- PbZnO2 (space group P2_1/m), (010) surface, d_slab = 12.9 Å: HSE06+D3(BJ) (remark: doubtful: the cells may differ in a second way, such as a distortion that only some of them made, so their differences needn't come from the stated change) computed smallest direct gap 3.140 eV
- AgCuNiSn (space group Pmn2_1): SevenNet-l3i5 (machine-learned potential) (remark: without LO-TO splitting) top optical phonon 209 cm⁻¹